DFT results

With harmonic transition-state theory on RPBE//rev-vdW-DF2, we obtain for the reaction Ru(EtCp)(dmpd)* → Ru(cyclo[C(CHCH3)CHCHCHCH])(dmpd)* + H* on Ru(10-11) (dmpd: 2,4-dimethylpentadienyl) (remark: the reactant is unbound in this method, so this means little) a log10 of the forward rate constant in s⁻¹ (200 °C) of 10.9, a log10 of the forward rate constant in s⁻¹ (300 °C) of 11.2 and a log10 of the forward rate constant in s⁻¹ (400 °C) of 11.5.

With optB88-vdW//rev-vdW-DF2, we obtain for the loss of one O atom from adsorbed CO2 to the W(110) surface, leaving CO* and O* (remark: not checked against measurements) a reaction energy (each species adsorbed separately) of -1.53 eV.

With r2SCAN-D4//ωB97X-D3(BJ), we obtain for the gas-phase dissociative ionization e⁻ + InH2(NiPr2) → InH2⁺ + NiPr2 + 2 e⁻ (remark: not checked against measurements) a thermochemical threshold energy at 0 K of 9.21 eV.

Calculations on the initially clean wurtzite ZnO(10-10) surface after adsorption of 8.9 HBr molecules per nm² (surface unit cell of 1.34 nm²) with RPBE//r2SCAN+rVV10 (remark: a rebuilt layer, which a real surface needn't reach) yield a shift of the vacuum level from the unmodified surface (against the potential deep in the slab) of 1.39 eV.

With HSE06 hybrid DFT, we obtain for an Al substitutional on Si paired with a N substitutional on O in alpha-quartz SiO2 (space group P3221, #154) (charge +1, spin 1/2, about C1 symmetry, nucleus: O with 2 Si at 1.59 to 1.63 Å, 2.73 Å from the atom with the most spin) an isotropic ¹⁷O hyperfine coupling a of -5.36 MHz, an axial ¹⁷O hyperfine coupling b (A∥ = a + 2b) of -3.86 MHz, a quadrupole coupling eQVzz/h of ¹⁷O of -5.36 MHz, a field-gradient asymmetry η of 0.14, a net spin on the atom (in its Voronoi cell) of 0.020 electrons and a net s spin on the atom (in its PAW sphere) of 0.001 electrons.

With r2SCAN+rVV10, we obtain for tetraisopropoxohafnium adsorbed on native oxide of tungsten, modeled as amorphous WO3 with 4.1 OH per nm² (1.46 nm² surface unit cell) (remark: not checked against measurements; one patch of a glass that a learned potential made) a molecular adsorption energy (negative if bound) of -2.45 eV.

Calculations on Na on Mg's site in MgO (space group Fm-3m) (in its lowest form at each charge) with HSE06 hybrid DFT (remark: not checked against measurements) yield a relaxation volume (charge -1, Fermi level at the valence band top) of 5.6 Å³, a relaxation volume (charge -1, Fermi level at the conduction band bottom) of -4.7 Å³, a slope of the formation energy with tensile biaxial strain in the (001) plane (charge -1, Fermi level at the valence band top) of -79 meV/% and a slope of the formation energy with tensile strain under uniaxial stress along [110] (charge -1, Fermi level at the valence band top) of -38 meV/%.

Calculations on Ni(EtCp)2 adsorbed on Ni-terminated δ-Ni2Si(100) (axes b < a < c) with r2SCAN+rVV10//rev-vdW-DF2 (remark: the same calculation in rev-vdW-DF2 missed its lab check) yield an adsorption energy (negative if bound) of -2.01 eV and a formation energy (against Ni(s), CH4(g) and H2(g)) of 14.61 eV.

With r2SCAN + Boltzmann transport with a constant mean free path, we obtain for BaCu8P4 (space group I4/m, #87) (r2SCAN-relaxed structure) (remark: not checked against measurements) a transverse orbital magnetoresistance Δρ/ρ (averaged over three axes, with field times mean free path at 100 T nm) of 2.5 %, a transverse orbital magnetoresistance Δρ/ρ (averaged over three axes, with field times mean free path at 1000 T nm) of 50 %, a longitudinal orbital magnetoresistance Δρ/ρ (averaged over three axes, with field times mean free path at 100 T nm) of 1.3 % and a longitudinal orbital magnetoresistance Δρ/ρ (averaged over three axes, with field times mean free path at 1000 T nm) of 23 %.

With RPBE//rev-vdW-DF2, we obtain for Mo3P (space group I-42m, #121) (remark: not checked against measurements) a formation energy (from solid Mo and black phosphorus) of -0.35 eV per atom.

Calculations on O in an interstitial position paired with O in an interstitial position in 4H-SiC (ground-state configuration in each charge state) with DD-r2SCAN (remark: not checked against measurements) yield a transition level above valence band (0/-2) of 2.45 eV, a pressure coefficient of the transition level's height above the valence band (0/-2) of 4 meV/GPa and a pressure coefficient of the transition level's depth below the conduction band (0/-2) of -1 meV/GPa.

With r2SCAN+rVV10, we obtain for Au in an interstitial position in 2H-WS2 a distance from the Au atom to its nearest neighbour, S (charge +1) of 2.19 Å, a distance from the Au atom to its nearest neighbour, S (charge 0) of 2.53 Å and a distance from the Au atom to its nearest neighbour, S (charge -1) of 2.52 Å.

Calculations on the gas-phase dissociative electron attachment e⁻ + YCl2(OMe) → YCl(OMe)⁻ + Cl with ωB97M-V//ωB97X-D3(BJ) (remark: not checked against measurements) yield a thermochemical threshold energy at 0 K of 4.24 eV.

Calculations on an O atom (neighbours Ga at 1.83 Å (which has 4 O), Ga at 1.84 Å (4 O), Zn at 1.99 Å (4 O)) in amorphous InGaZnO4 of low density (4.75 g/cm³) (defect-free, quenched sample 1, 1 eV broadening, energy scale calibrated to ZnO's measured peak) with LAK with a full core hole on r2SCAN geometries (remark: such values missed their lab check; a learned potential made the glass) yield an onset of the O K-edge absorption (where the cross-section reaches 0.25 Mb) of 532.49 eV, a centroid of the O K-edge absorption (over 528 to 548 eV) of 538.67 eV and a peak energy of the O K-edge absorption (the only peak) of 534.6 eV.

With LC-ωPBE-D3(BJ)/SMD//B3LYP-D4, we obtain for the SiF3-OSiH3 + HF2⁻ + NH4⁺ reaction (aqueous, Si-O cleavage, SiO2 cluster model) (1 M pre-complexed etchant, +3 explicit H2O, associative route) (remark: this method missed its lab check) a Gibbs energy of the reactant complex relative to the separated reactants (25 °C) of 24.1 kJ/mol, a Gibbs energy of the first transition state relative to the separated reactants (Si-F forms and H transfer, 25 °C) of 28.6 kJ/mol, a Gibbs energy of the first intermediate relative to the separated reactants (adduct, 25 °C) of -14.4 kJ/mol, a Gibbs energy of the second transition state relative to the separated reactants (Si-F forms and 3 H transfers, 25 °C) of 8.4 kJ/mol, a Gibbs energy of the second intermediate relative to the separated reactants (adduct, 25 °C) of -31.2 kJ/mol and a Gibbs energy of the third transition state relative to the separated reactants (Si-O breaks, 25 °C) of -8.6 kJ/mol.

With optB88-vdW//rev-vdW-DF2, we obtain for SiBr3Cl(ads) on TiSi(210) (Si-term., b < c < a) (remark: the same calculation in rev-vdW-DF2 missed its lab check on binding energies) a harmonic free energy of adsorption at 10 Pa (200 °C) of 0.45 eV, a harmonic free energy of adsorption at 10 Pa (300 °C) of 0.71 eV and a harmonic free energy of adsorption at 10 Pa (400 °C) of 0.97 eV.